SiC [P6$_{3}$mc], Si-site Sn impurity at the basal 90° Shockley partial dislocation with C core, 4H polytype, Burgers vector 1/3⟨1-100⟩, line along ⟨11-20⟩, glide plane (0001), core structure: glide set, with the single-period reconstruction, one defect per 12.3 Å of line by DFT-r2SCAN (remark: this method missed its lab check in Si; the clean core has a lower form, which was corrected for) -> binding energy to the dislocation (positive = attractive) at a Fermi level 0.51 eV above the VBM 0.91 eV, binding energy to the dislocation (positive = attractive) at a Fermi level 2.07 eV above the VBM 1.48 eV